crystal & symmetry & case & method & result \\
\hline
AgHg2GaS2Se2 & Cm & - & SevenNet-0+D3(BJ) (machine-learned potential) & lowest optical phonon at the zone centre (negative if imaginary) 16.09 cm⁻¹ \\
SnPt3S4Se4 & P3m1 & under 2 GPa & r²SCAN+D3(BJ) & change in volume -5.750 % \\
Sr4CdS5 & I4/m & - & PET-MAD-S 1.6 (machine-learned potential) & formation energy -2.1 eV/atom \\
Ba3Sr5Mg & Imm2 & - & DFT-PBEsol & volume 50 Å³/atom \\
C16H12O2 & P2_1 & - & HSE06+D3 & density 1.333 g/cm³; mean distance to the nearest neighbour 1.172 Å; lattice constant a 8.872 Å; lattice constant b 5.905 Å; lattice constant c 11.30 Å; β of the conventional cell 96.11 ° \\
Fe2Co5Ni & I4/mmm & - & PBEsol+DMFT & largest lasting moment of a d shell in the paramagnet 1.908 μB; largest instantaneous moment of a d shell 2.417 μB \\
HgRhSi2 & P4/nmm & - & r²SCAN+SOC & density of states within about 0.2 eV of the Fermi level 0.286 states/eV per atom \\
cubic perovskite KMnCl3 & - & -1% (111) biaxial strain & MACE-MPA-0 (machine-learned potential) & energy relative to the unstrained cell 1.044 meV/atom; mean in-plane stress, positive in tension -0.654 GPa \\